{"formula": "AlNaSeSnTe₃", "sg": "#1", "xc": "HSE06", "remark": "doubtful: it includes the strain energy of another functional's geometry", "alloy formation enthalpy from the I4̄ parent compounds NaAlSnSe₄ and NaAlSnTe₄ [meV atom⁻¹]": 2.429}